## bond-breaking step H2O* → OH* + hydrogen adatom on molybdenum (110) with a preadsorbed (CH3)3CN density of 2.9 nm⁻², lateral cell area: 1.75 nm²
harmonic transition-state theory on RPBE//rev-vdW-DF2 results
log10 of the forward rate constant in s⁻¹ (200 °C): 9.7
log10 of the forward rate constant in s⁻¹ (300 °C): 10.2
log10 of the forward rate constant in s⁻¹ (400 °C): 10.5
log10 of the backward rate constant in s⁻¹ (300 °C, per site at unit coverages): -1.3

## the reaction CH3CH(CH3)OH* → CH3CH(CH2)OH* + H* on Ir(111) precovered with 2.5 Me-amd per nm², 1.61 nm² cell, Me-amd: N,N'-dimethylacetamidinate
harmonic transition-state theory on rev-vdW-DF2 results
remark: this method missed its lab check on clean surfaces' barriers; may be too fast, as any rise to the separated fragments isn't counted
log10 of the forward rate constant in s⁻¹ (200 °C): 2.5
log10 of the forward rate constant in s⁻¹ (300 °C): 4.2
log10 of the forward rate constant in s⁻¹ (400 °C): 5.3